Simulation summary

compound & space group & system & theory & remark & formation energy per atom [eV per atom] & experiment \\
\hline
CdHg4ZnSe3Te3 & Cm & - & DFT (r2SCAN) & - & -0.35 & - \\
MgGeO3 & C2/m & - & DFT (PBE) & - & -1.94 & MgGeO3 (phase not stated): formation enthalpy = -1208.3 kJ/mol (298 K) \\
Al5NbC6 & C2/m & - & optB88-vdW & doubtful: it includes the strain energy of another functional's geometry & 0.19 & - \\
Y2TaNbO8 & P2 & - & DFT (PBEsol) & - & -3.34 & - \\
brucite MgH2O2 & - & 2D slab, 1 monolayer & SevenNet-0+D3(BJ) (machine-learned potential) & - & -1.78 & - \\
TiWAl3Sn & Fdd2 & - & PET-OMAD-S (machine-learned potential) & - & 0.06 & - \\
GeSb2SeTe3 & R3m & sheet, 1 layer & DFT-LDA & - & -0.10 & - \\
BaSrCu4O4 & I-4m2 & - & rSCAN & doubtful: it includes the strain energy of another functional's geometry & -1.46 & - \\
Ga4AlP3As2 & Imm2 & - & WC & doubtful: it includes the strain energy of another functional's geometry & -0.39 & - \\
alpha-tin(II) oxide & P4/nmm & - & r2SCAN+rVV10 & doubtful: it includes the strain energy of another functional's geometry & -1.49 & formation enthalpy = -280.7 kJ/mol, or -1.455 eV/atom (298 K) \\
LiCo3Fe3SiGe3 & R3m & - & WC & doubtful: it includes the strain energy of another functional's geometry & -0.26 & - \\
Ba3SrSc2Nb2O12 & P4mm & - & revPBE & doubtful: it includes the strain energy of another functional's geometry & -3.05 & - \\